Calculated properties

r²SCAN run on amorphous InGaZnO4, O atom (bonded to 1 Ga and 2 Zn; 3.87 Å from the defect) at interstitial H (charge +1; as a hydroxyl; nearest metals Zn at 2.4 Å, Zn at 2.5 Å, Zn at 2.5 Å, In at 2.7 Å and Ga at 2.9 Å) (remark: such values missed their lab check; a learned potential made the glass) finished: ¹⁷O quadrupole coupling C_Q (eQV_zz/h) = 5.30 MHz, asymmetry parameter of the nuclear quadrupole interaction = 0.12